Simulation summary

- Sr2PdAl (R3m, no. 160), (0001) slab: r2SCAN+rVV10 surface energy 0.4 J/m2
- ZrAl8C7 (R-3m, no. 166): r2SCAN meta-GGA ρ_calc 3.48 g/cc, energy relative to competing phases 11 meV atom⁻¹, cohesive energy 5.80 eV/atom, N(E_F) 0.06 per eV per atom
- VMn2Al5 (I4/mmm, no. 139): r2SCAN meta-GGA volume per atom 14 Å³/atom
- LaBiV2O8 (I-4m2, no. 119), Si_V defect: r2SCAN, against HSE06's band edges depth of the defect's deepest level from the nearer band edge 1.05 eV, E_A − E_V 1.05 eV, classical barrier for nonradiative carrier capture 0.67 eV, acceptor-related emission peak energy 1.97 eV
- La2Cu2Ga (Immm, no. 71), (112) slab: r2SCAN meta-GGA surface energy 0.9 J/m2
- ordered Ga0.5Al0.5Sb (I-42d, no. 122): the study of doping limits (r2SCAN+rVV10, against HSE06's band edges) E_CBM − E_pin for n-type doping 0.09 eV, p-type dopability limit above the valence band edge -0.66 eV, larger of the n-type and p-type doping limits 0.09 eV
- Sr16Co7ScNb8O48 (Fm-3m, no. 225): r2SCAN+U magnetic moment per atom 0.0 μ_B/atom
- Ru5ZnSi4 (P4/mmm, no. 123), (001) slab: r2SCAN meta-GGA adsorption energy of the undissociated N2 molecule with the r²SCAN meta-GGA -1.18 eV
- Ag2HgGeTe2Se2 (C2, no. 5), Li_Ag defect: the study of a defect (r2SCAN+rVV10, against HSE06's band edges) ΔE_f of the defect at midgap under optimal growth conditions for its formation 0.10 eV
- Ca2GaSnN (P2_1/m, no. 11): r2SCAN meta-GGA formation enthalpy -0.8 eV/atom
- ThMg15 (P-6m2, no. 187): BEEF-vdW volume per atom 24 Å³/atom
- Cr8Mo7SbF48 (R-3, no. 148): r2SCAN+U volume per atom 13 Å³/atom